Computed values

DD-r²SCAN gives a H interstitial defect complexed with C at the O position in HfO2 [Pca21] (most stable geometry for each charge state) (remark: not checked against measurements) a (-1/-3) transition level above the valence band of 5.40 eV, a pressure derivative of the (-1/-3) level position above the valence-band maximum of 15 meV/GPa and a linear pressure coefficient of E_CBM − ε(-1/-3) of -4 meV/GPa. LAK on r²SCAN geometries predicts that an In atom (bonded to 5 O; to 6 O without the defect; 2.60 Å from the defect) at an O vacancy (charge 0; the missing O was bonded to 2 In, 1 Ga and 1 Zn; nearest metals Ga at 1.5 Å, In at 1.9 Å, Zn at 2.0 Å, In at 2.6 Å and Ga at 3.0 Å) in amorphous InGaZnO_x (In/Ga/Zn molar ratio 3/1/2) (remark: such values missed their lab check, which had only other elements; a learned potential made the glass) has a quadrupole coupling constant C_Q of ¹¹⁵In of -204 MHz. PBEsol on r²SCAN+rVV10 geometries predicts that perovskite (SrTiO3)_8 containing 1 substitutional Ge at Ti positions (stress-free R-3 crystal, a ≤ b ≤ c along the pseudocubic cell edges) (remark: not checked against measurements; its symmetry isn't settled) has an avg. Ge Born effective charge (BEC, aa component) of 5.33 e, a mean Born effective charge Z*bb of Ge of 5.33 e, an avg. Ge Born effective charge (BEC, cc component) of 5.33 e, an avg. O Born effective charge (BEC, aa component) of -3.15 e, a mean Born effective charge Z*bb of O of -3.15 e and an avg. O Born effective charge (BEC, cc component) of -3.15 e. ωB97M-V//ωB97X-D3(BJ) gives formation of the F⁺ fragment ion from gaseous ReOF2⁺ by neutral loss of ReOF (remark: not checked against measurements; a ground state's spin is unsure) a ΔE of dissociation at 0 K of 13.17 eV. harmonic transition-state theory on rev-vdW-DF2 gives MoOCl4* + SiH3* → MoOCl3* + SiH3Cl* on tetragonal MoSi2(112) (Si termination) (remark: this method missed its lab check on barriers; the surface itself rearranges; the path may rise further; only an estimate, as no saddle converged) a log10 of the forward reaction rate per site in s⁻¹ at unit coverages and 200 °C of 6.2, a log10 of the forward reaction rate per site in s⁻¹ at unit coverages and 300 °C of 7.1 and a log10 of the forward reaction rate per site in s⁻¹ at unit coverages and 400 °C of 7.7. GGA-PBEsol gives the Ti-terminated C49 TiSi2(010) / 7 atomic planes of N-terminated rock-salt TiN(111) / Ti-terminated C49 TiSi2(010) junction (listed from the bottom up, matched at 3:5:3 surface cells, strained by up to 2.2%, close-packed rows parallel) (remark: the same calculation in r2SCAN missed its lab check; an idealized interface; a lower structure may exist) a work of adhesion, TiN and upper TiSi2 of 4.12 J m⁻². HSE06 on r²SCAN geometries predicts that an In atom (bonded to 6 O; 3.12 Å from the defect) at interstitial H (charge -1; as a hydroxyl; nearest metals Zn at 2.2 Å, Zn at 2.4 Å, In at 2.8 Å, Ga at 2.9 Å and Zn at 3.1 Å) in InGaZnO4 in the amorphous phase (remark: such values missed their lab check, which had only other elements; a learned potential made the glass; metals trap two of the electrons, and in HSE06 such forms are almost never as stable as charge +1; includes a lasting rearrangement of the glass) has a quadrupole coupling constant C_Q of ¹¹⁵In of 224 MHz. rev-vdW-DF2 gives decomposition of adsorbed CHNH2 to adsorbed NH2 and adsorbed CH on the Ni(111) surface (remark: not checked against measurements) a reaction energy with each species adsorbed separately of -0.47 eV. r²SCAN+rVV10 gives the reaction CHO2* + H* → H2 + CO2* at a full inhibitor layer of HCOOH (bound by HCOOH + OH* → CHO2* + H2O; 4.5 per nm²) on amorphous Al2O3 surface bearing 7.2 OH groups per nm² (supercell area of 1.11 nm²) (remark: this method missed its lab check on layers' densities and losses; a product that is written as adsorbed lies loose; one patch of a glass that a learned potential made; other bonds change too; the gaseous product is hardly bound there; the initial surface has a lower form; the slab has a lower form) a reaction energy to the adsorbed products of 1.07 eV. r²SCAN predicts that germanium (space group Fd-3m) substitutionally doped with arsenic to 2.0×10²⁰ atoms/cm³ (0.463 atomic percent) (neutral dopants in a periodic supercell, undoped r2SCAN lattice parameters, without SOC, CBM taken at L) (remark: not checked against measurements) has a ΔEC on doping, lowest sublevel of the split edge of -0.100 eV, a spectral weight of the lowest sublevel of the split CBM of 23 %, an energy shift on doping of the second-lowest component of the split conduction band minimum of -0.016 eV and a spectral weight of the second-lowest level of the split conduction band edge of 75 %. PBE0-D3(BJ)//ωB97X-D3(BJ) gives gaseous Mo(CO)3(PF3)⁺ (doublet, cation of: tricarbonyl(trifluorophosphine)molybdenum) a ΔEel(doublet → quartet) of 0.38 eV. r²SCAN on r²SCAN+rVV10 geometries predicts that a C atom (bonded to O, and to Si of the surface) of intact adsorbed CO on clean Si(100)-p(2×2) surface with asymmetric dimers (surface concentration Γ = 0.85 nm⁻²) (remark: less sure, as electrons probably drifted into a level that the hole pulls down) has a QTAIM charge of C in the presence of the core hole, including the hole's charge of 0.06 e and a change in adsorbate Bader electron population from the ground state to the core-hole state (overestimates electron transfer) of 0.98. a collision-limit estimate on CCSD(T)//PBE0-D3(BJ) with Lindemann falloff predicts that the gas-phase reaction Al(CH3CH(CH2)CH3)2F → Al(CH3CH(CH2)CH3)(CH3CHCH2)F + CH3 (remark: not checked against measurements) has a log₁₀ kub (s⁻¹), upper bound at T = 300 °C and p(N2) = 100 Pa of -10.8. r²SCAN gives a Zn atom (bonded to 4 O at 1.93 to 2.05 Å) (the higher in coupling of 2 such) in amorphous InGaZnO_x (In/Ga/Zn molar ratio 1/1/2) (quenched, defect-free, sample ID 5) (remark: such values missed their lab check; a learned potential made the glass) a nuclear quadrupole coupling constant C_Q of ⁶⁷Zn of 26.4 MHz and an asymmetry parameter η of the electric field gradient tensor of 0.23. r²SCAN on r²SCAN+rVV10 geometries predicts that reacted SiH2 (inserted into a surface Ge-Si bond) on Si0.5Ge0.5(100)(2×1) surface with one hydrogen atom bonded to each end of every dimer (surface concentration Γ = 0.82 nm⁻²) (remark: one random arrangement of the alloy; other products may be lower) has a vacuum level (VL) shift due to the adsorbate, referenced to the adsorbate-free surface of -0.01 eV. ωB97X-D3(BJ) gives gaseous B(CH2tBu)Cl2⁻ (doublet, anion of: dichloro(neopentyl)borane) a ZPE correction of 4.224 eV.